Computed values

| Compound | Symmetry | Case | Functional | Result |
|---|---|---|---|---|
| tetragonal Rh₅NiAl₄ | P4/mmm | - | DFT (r2SCAN) | lattice constant a 2.973 Å; lattice constant c 14.78 Å; density 8.658 g/cm³; mean distance to the nearest neighbour 2.551 Å; shortest distance between two atoms 2.531 Å |
| triclinic Mg₄In₅Ga(001) slab | P1̄ | 13.5 Å film | MS-PBEl | work function 3.8 eV |